With r2SCAN meta-GGA, we obtain for CaCu5-type Ni₅Y (11-20) a surface energy per unit area of 2.16 J/m2.
Calculations on Co₇Hf₂ (130) (Fmmm) with r2SCAN meta-GGA yield a surface energy per unit area of 2.53 J/m2.
Calculations on the (01-12) surface of KAsF6 (R-3) with r2SCAN meta-GGA yield a surface energy per unit area of 0.18 J/m2.
Calculations on the (1-11) surface of TiV5 (P-1) with GGA-PBEsol yield a surface energy per unit area of 2.53 J/m2.
Calculations on Bi₂Ba₃TeO₉ (10-11) (P-3c1) with r2SCAN meta-GGA (remark: may be polar) yield a surface energy per unit area of 0.74 J/m2.
Calculations on the (120) surface of Mg3ZnS4 (Pmn21) with r2SCAN meta-GGA yield a surface energy per unit area of 0.58 J/m2.
Calculations on SnNiMgO₄ (001) (P4₁22) with r2SCAN meta-GGA yield a surface energy per unit area of 1.38 J/m2.
With r2SCAN meta-GGA, we obtain for Nb₄SrO₆ (001) (P4/mmm) a surface energy per unit area of 1.06 J/m2.